Simulation summary

Calculations on the barium arsenide BaAs (P-6m2, #187) with AK13 yield a mean electron effective mass of 0.31 m_e.

With HSE06+D3, we obtain for C<sub>10</sub>H<sub>6</sub>O<sub>2</sub> (P-1, #2) a mean electron effective mass of 2.30 m_e.

With HSE06 hybrid DFT, we obtain for corundum-type diindium trisulfide a mean electron effective mass of 0.11 m_e.

With HSE06+D3, we obtain for C<sub>10</sub>H<sub>10</sub>O<sub>2</sub>S<sub>2</sub> (C2/c, #15) (under biaxial strain of -0.75% in the (010) plane) a mean electron effective mass of 2.53 m_e.

With rev-vdW-DF2, we obtain for montroydite (mercury monoxide) (-1.6% axial strain in the [010] direction) a mean electron effective mass of 1.20 m_e.

Calculations on Y<sub>2</sub>SeO<sub>5</sub> (Aem2, #39) with r2SCAN+rVV10 yield a mean electron effective mass of 1.76 m_e.

Calculations on the sodium barium beryllium fluoride Na<sub>2</sub>BaBe<sub>2</sub>F<sub>8</sub> (R-3m, #166) with r2SCAN meta-GGA yield a mean electron effective mass of 0.56 m_e.

With PBEsol+D3(BJ), we obtain for hexagonal lanthanum sesquioxide a mean electron effective mass of 1.25 m_e.

With N12, we obtain for C<sub>4</sub>H<sub>12</sub>Sb<sub>10</sub>S<sub>8</sub> (P-1, #2) (P = 2 GPa) a mean electron effective mass of 0.74 m_e.

With r2SCAN meta-GGA, we obtain for NaGaSTe (Ima2) (at 4.5 GPa) a mean electron effective mass of 0.30 m_e.

Calculations on PbB2SnO6 (R-3) with TASK yield a mean electron effective mass of 0.57 m_e.

Calculations on C10H10Cl2HgN6O2 (P-1) with DFT-LDA (remark: doubtful) yield a mean electron effective mass of 6.87 m_e.